Relaxed structures from a DFT study of As on Si's site next to Zr on Si's site in SiO2 (P3221)

They can include metastable forms and reference structures, such as a clean host or a free molecule. Learned potentials proposed many of the starting structures, and made any amorphous part.

A periodic cell (AsO96Si46Zr, charge +1), relaxed in HSE06:
144
Lattice="-12.4556 4.3147 0 -2.4911 -12.9442 0 7.4733 4.3147 10.9336" pbc="T T T"
Si -1.225 -2.096 0.012
Si -11.151 -2.035 0.015
Si -8.658 2.24 0.022
As -13.604 -6.483 0.088
Si -3.775 -6.104 0.115
O -4.643 -10.527 0.622
O -12.056 -6.228 0.635
O -2.25 -6.045 0.64
O -7.188 -6.034 0.699
O -4.779 -1.786 0.715
O -12.246 2.497 0.696
O -7.218 2.457 0.706
O -9.756 -1.746 0.76
O -9.616 -6.956 1.079
O -12.252 -2.51 1.097
O -7.268 -2.519 1.096
O -2.293 -2.538 1.138
O -9.74 1.794 1.127
O -4.69 1.776 1.093
O -2.173 -11.346 1.293
O -4.697 -6.55 1.354
Si -11.004 -6.719 1.827
Si -1.221 -6.539 1.788
Si -3.725 -2.275 1.835
Si -8.665 -2.23 1.845
Si -11.178 2.038 1.814
Si -6.118 2.038 1.815
Si -3.699 -10.946 1.858
Si -6.202 -6.451 1.906
O -11.618 -8.039 2.48
O -6.654 -7.872 2.5
O -1.724 -7.92 2.459
O -4.24 -3.632 2.537
O 0.795 -3.636 2.52
O -1.696 0.649 2.543
O -9.158 -3.595 2.551
O -6.588 0.704 2.586
O -3.542 -9.736 2.892
O -10.931 -5.527 2.879
O -1.103 -5.405 2.927
O 1.391 -1.107 2.923
O -5.982 3.233 2.89
O -8.485 -1.076 2.955
O -3.564 -1.139 2.976
O -6.21 -5.334 3.065
Si -7.552 -8.61 3.616
Si -2.618 -8.612 3.611
Si -10.093 -4.359 3.615
Si -0.122 -4.344 3.641
Si -10.118 4.3 3.62
Si -5.16 -4.283 3.696
Si -2.612 -0.053 3.681
Si -7.565 0.027 3.682
O -11.191 -3.357 4.235
O -3.552 -7.519 4.323
O 1.431 1.148 4.26
O -8.507 -7.544 4.359
O -1.01 -3.255 4.424
O -6.046 -3.152 4.412
O -8.516 1.141 4.366
O -3.512 1.081 4.377
O -1.679 -9.31 4.719
O 0.839 -5.1 4.689
O -4.059 3.643 4.672
O -9.176 -5.022 4.763
O -4.202 -5.007 4.775
O -6.677 -0.655 4.845
O -1.636 -0.731 4.768
O -9.218 3.645 4.773
Si 1.245 -6.506 5.352
Si -3.596 2.302 5.428
Si 1.313 2.271 5.42
Si -8.67 -6.381 5.471
Si -3.694 -6.376 5.454
Si -1.137 -2.072 5.51
Si -6.182 -2.018 5.538
Si -8.627 2.321 5.461
O -9.713 -2.088 5.932
O -7.168 2.688 6.044
O -2.172 2.543 6.134
O 2.749 2.512 6.107
O -7.251 -6.094 6.181
O -2.278 -6.107 6.177
O -4.748 -1.775 6.232
O 0.294 -1.798 6.211
O 0.216 -6.883 6.53
O -4.762 -6.878 6.555
O -2.226 -2.495 6.627
O 0.277 1.788 6.56
O -4.671 1.929 6.56
O -7.244 6.087 6.586
O -7.233 -2.508 6.672
O 2.84 -2.451 6.668
Si -8.771 -2.488 7.169
Si -6.131 2.166 7.165
Si -6.175 -6.597 7.268
Si -1.181 -6.568 7.268
Si -3.651 -2.225 7.319
Si 1.375 -2.229 7.334
Si 3.767 2.012 7.256
Si -1.139 2.066 7.28
O -6.683 0.761 7.725
O -9.181 -3.885 7.858
O 3.253 0.642 7.928
O -1.664 -7.906 8.017
O 0.951 -3.641 7.985
O -1.649 0.71 7.994
O -4.194 5.007 7.989
O -4.132 -3.584 8.055
O 3.516 -5.678 8.313
O -5.981 -5.445 8.39
O -0.979 -5.393 8.356
O -3.542 -1.068 8.434
O 3.845 3.109 8.439
O -6.059 3.211 8.393
O -1.012 3.216 8.403
O 1.441 -1.108 8.497
Zr 4.577 -4.263 9.035
Si 2.344 -8.739 9.07
Si -5.044 -4.372 9.101
Si -0.011 -4.33 9.08
Si -2.572 0.021 9.123
Si 2.324 0.089 9.127
Si -5.118 4.307 9.109
Si -0.122 4.349 9.12
O 1.463 -7.571 9.749
O 1.364 1.239 9.721
O -6.123 -3.3 9.789
O -0.923 -3.205 9.782
O -6.074 5.38 9.831
O -1.097 5.454 9.782
O 3.55 -2.915 9.905
O -3.503 1.111 9.851
O 0.904 -5.05 10.2
O -1.663 -0.717 10.233
O -4.166 3.624 10.214
O 5.776 3.58 10.221
O -4.158 -4.986 10.288
O 0.782 3.713 10.296
O -6.674 -0.728 10.444
O 3.243 -0.402 10.371
Si 1.353 -6.435 10.884
Si -1.103 -2.066 10.902
Si 1.267 2.312 10.929

A periodic cell (AsO96Si46Zr, charge +1), relaxed in DD-r2SCAN (41.7% exact exchange):
144
Lattice="-12.2604 4.2471 0 -2.4521 -12.7414 0 7.3562 4.2471 10.7833" pbc="T T T"
Si -10.968 -1.99 0.014
Si -1.193 -2.048 0.013
Si -6.092 -1.947 0.002
Si -8.508 2.231 0.022
As -13.372 -6.345 0.08
Si -3.703 -5.983 0.122
O -4.533 -10.362 0.586
O -11.835 -6.129 0.615
O -2.178 -5.946 0.609
O -7.028 -5.938 0.66
O -9.555 -1.732 0.705
O -4.658 -1.74 0.678
O -7.061 2.437 0.662
O -12.008 2.451 0.654
O -9.425 -6.838 1.11
O -12.019 -2.474 1.122
O -7.102 -2.481 1.124
O -4.578 1.737 1.108
O -9.539 1.761 1.149
O -2.215 -2.503 1.158
O -2.101 -11.152 1.28
O -4.581 -6.45 1.368
Si -3.624 -10.801 1.827
Si -10.825 -6.634 1.817
Si -1.193 -6.46 1.771
Si -3.654 -2.255 1.815
Si -8.517 -2.224 1.819
Si -10.986 1.977 1.791
Si -6.012 1.984 1.789
Si -6.089 -6.374 1.88
O -11.455 -7.954 2.427
O -6.561 -7.792 2.428
O -1.719 -7.836 2.401
O 0.769 -3.631 2.448
O -9.035 -3.589 2.476
O -4.201 -3.604 2.475
O -1.671 0.586 2.466
O -6.523 0.653 2.507
O -3.508 -9.63 2.892
O -10.794 -5.479 2.893
O -1.11 -5.36 2.93
O 1.348 -1.137 2.923
O -5.903 3.137 2.893
O -3.525 -1.154 2.976
O -8.39 -1.101 2.951
O -6.13 -5.293 3.054
Si -7.455 -8.472 3.567
Si -2.602 -8.485 3.569
Si -9.961 -4.29 3.571
Si -0.143 -4.273 3.594
Si -5.104 -4.218 3.65
Si -7.478 0.021 3.629
Si -2.586 -0.044 3.628
Si -9.982 4.224 3.58
O -11.03 -3.254 4.149
O -3.527 -7.378 4.243
O 1.382 1.152 4.18
O -8.403 -7.379 4.251
O -5.984 -3.079 4.329
O -1.013 -3.147 4.315
O -8.409 1.15 4.285
O -3.467 1.126 4.259
O -1.668 -9.134 4.693
O 0.801 -4.973 4.679
O -9.055 -4.901 4.739
O -4.149 -4.895 4.743
O -4.018 3.645 4.661
O -1.631 -0.664 4.751
O -6.587 -0.612 4.799
O -9.092 3.619 4.753
Si 1.243 -6.377 5.288
Si -8.521 -6.26 5.394
Si -3.619 -6.259 5.385
Si -1.101 -2.009 5.434
Si 1.306 2.247 5.354
Si -8.476 2.299 5.397
Si -3.519 2.296 5.351
Si -6.073 -1.966 5.465
O -9.515 -2.045 5.826
O -7.009 2.641 5.936
O -2.086 2.508 6.015
O 2.752 2.465 5.995
O -7.09 -6.001 6.058
O -2.186 -6.015 6.051
O 0.34 -1.763 6.092
O -4.627 -1.747 6.109
O -4.636 -6.76 6.517
O 0.269 -6.783 6.487
O 0.319 1.755 6.515
O -4.543 1.887 6.5
O -7.082 5.979 6.527
O -7.081 -2.461 6.62
O -2.141 -2.461 6.569
O 2.845 -2.42 6.625
Si -8.619 -2.47 7.073
Si -6.011 2.098 7.065
Si -6.068 -6.515 7.174
Si -1.145 -6.491 7.171
Si -3.579 -2.223 7.215
Si 1.368 -2.205 7.241
Si -1.11 2.01 7.186
Si 3.728 1.954 7.159
O -6.575 0.695 7.573
O -9.049 -3.864 7.723
O 3.195 0.593 7.799
O -1.653 0.657 7.849
O -4.151 4.883 7.841
O -1.661 -7.828 7.87
O -4.088 -3.588 7.889
O 0.915 -3.609 7.855
O 3.432 -5.629 8.228
O -5.931 -5.397 8.322
O -0.988 -5.346 8.28
O -5.98 3.105 8.311
O -1.028 3.126 8.33
O -3.507 -1.11 8.362
O 1.394 -1.11 8.412
O 3.773 3.022 8.353
Si 2.291 -8.604 8.947
Zr 4.476 -4.189 8.9
Si -4.994 -4.305 8.974
Si -0.038 -4.261 8.963
Si -2.562 0.013 8.999
Si 2.27 0.092 9.009
Si -5.064 4.231 8.983
Si -0.147 4.279 8.998
O 1.417 -7.426 9.585
O -6.025 -3.189 9.62
O -0.941 -3.123 9.625
O 1.329 1.257 9.565
O -1.099 5.408 9.618
O -3.488 1.12 9.677
O -6.006 5.326 9.66
O 3.468 -2.825 9.751
O 0.873 -4.937 10.096
O -1.655 -0.665 10.132
O -4.122 3.603 10.111
O 5.674 3.56 10.115
O -4.119 -4.869 10.178
O 0.747 3.691 10.189
O -6.571 -0.669 10.321
O 3.178 -0.354 10.263
Si 1.344 -6.321 10.735
Si -1.076 -2.011 10.76
